HCl adsorbed on fluorinated bixbyite In2O3(111), with 10.1 F per nm², coverage 0.56 per nm², intact by r2SCAN+rVV10 (remark: one of several forms of this termination; at best metastable, as a reacted form is lower in r2SCAN+rVV10) -> shortest Cl-H···F hydrogen bond length, from adsorbate H to acceptor F 1.92 angstrom, largest adsorption-induced change in Cl-H bond length 0.019 angstrom